Computed values

With PBEsol on HSE06 geometries, we obtain for N on As's site next to a vacancy of Ga in zinc-blende GaAs [F-43m] (charge -1, spin 1, about Cs symmetry, nucleus: As with 4 Ga at 2.45 to 2.47 Å, 4.06 Å from the atom with the most spin, mean of 2 alike) a CQ(⁷⁵As) of 6.92 MHz and a site spin magnetisation (Voronoi-cell integration) of 0.040 electrons.